Computed values

Q: What does DD-PBE0 on HSE06 geometries give for a vacancy of Sn in rutile SnO2 (P42/mnm) (charge -1, spin 1/2, about C1 symmetry, nucleus: Sn with 6 O at 1.95 to 2.10 Å, 4.43 Å from the atom with the most spin) (remark: the state is in doubt; the isotropic part lacks core polarization)?
A: The isotropic ¹¹⁹Sn hyperfine coupling a is 14.7 MHz and the axial ¹¹⁹Sn hyperfine coupling b (A∥ = a + 2b) is -0.30 MHz.